Calculated properties

The (11-20) surface plane of hexagonal zinc telluride (space group P63mc, No. 186) (8.6 Å thick film) was studied in PBEsol, where its EA equals 3.24 eV. In experiments on ZnTe (F-43m), the electron affinity is 3.5 eV (300 K).

A sheet of Sb2O2BrI (space group P4mm) (1 layer) was studied in LDA (remark: doubtful), where its EA equals 5.23 eV.

Within LDA, the (001) surface plane of α-cristobalite silicon(IV) oxide (7.0 Å thick film) is found to have an EA of 4.86 eV. Experiment gives SiO2 (phase not stated) an electron affinity of 0.9 eV.

The (10-10) surface plane of wurtzite mercury(II) telluride (4.0 Å thick film) was studied in HSE06, where its EA equals 3.79 eV. Experimentally, HgTe (F-43m) has an electron affinity of 5.5 eV.

The (010) surface plane of Cd4S2SeTe (space group Cm, No. 8) (8.6 Å thick film) was studied in HSE06@PBE, where its EA equals 3.94 eV.

Within PBE, the (001) surface plane of YNbO4 (yttrium orthoniobate) (space group P2/c, No. 13) (5.3 Å thick film) is found to have an EA of 3.15 eV.

Within PBEsol, a sheet of InBr is found to have an EA of 2.72 eV.

The (010) surface plane of Cd3SeTe2 (space group Imm2, No. 44) (6.7 Å thick film) was studied in LAK, where its EA equals 3.75 eV.

An isolated sheet of AgBr4Sb (space group P2/m, No. 10) (thickness of 3 layers) was studied in SCAN, where its EA equals 4.73 eV.

Within RPBE, the (010) surface plane of HfZrO4 (hafnium zirconate) (space group Pc, No. 7) (5.3 Å thick film) is found to have an EA of 3.03 eV.

Within HSE03, the (010) surface plane of TiO2 (titanium(IV) oxide) (space group Pnma, No. 62) (7.5 Å thick film) is found to have an EA of 4.16 eV. In experiments on TiO2 (phase not stated), the electron affinity is 4.1 eV (from conduction band minimum versus vacuum).

A sheet of W2S3Te (space group Pmn21) (2 layers) was studied in LDA (remark: doubtful), where its EA equals 3.57 eV.

Within r2SCAN+rVV10, the (001) surface plane of pseudobrookite magnesium dititanate (5.1 Å thick film) is found to have an EA of 3.16 eV.

The (10-10) surface plane of wurtzite GeSi (slab thickness 10.1 Å, H-passivated) was studied in AM05, where its EA equals 3.37 eV.

Within LDA, an isolated sheet of PtSe8Sn3 (space group C2/m, No. 12) (1L) is found to have an EA of 5.16 eV.

The (11-20) surface plane of AlAsGaN (space group P3m1, No. 156) (7.2 Å thick film) was studied in PBE+D3(BJ), where its EA equals 4.53 eV.